| Compound | System | Theory | Remark | Result |
|---|---|---|---|---|
| an O vacancy with added S near the interface of orthorhombic Hf0.5Zr0.5O2(100) on amorphous SiO2 | 0.3 Å into the orthorhombic Hf0.5Zr0.5O2 from interface 1 | TASK | one site in one model; the passivant doesn't stay bonded at the defect; the defect moves or rebonds away from this site; includes a wider rearrangement of the stack; its depth differs with its charge; the same calculation in HSE06 missed its lab check | transition level above valence band of orthorhombic Hf0.5Zr0.5O2 (+5/+4) 1.29 eV |
| O interstitial (O_i) near the interface, o-Hf0.5Zr0.5O2(100) on a-Al2O3 | depth of 4.4 Å in amorphous Al2O3 from interface 1, 3 Al neighbor(s) in charge state 0, 3 Al neighbor(s) in charge state -2 | HISS | one site in one model; the defect moves or rebonds away from this site; not converged with the cell's size; its depth differs with its charge; the same calculation in HSE06 missed its lab check | transition level above valence band of orthorhombic Hf0.5Zr0.5O2 (0/-2) 3.19 eV |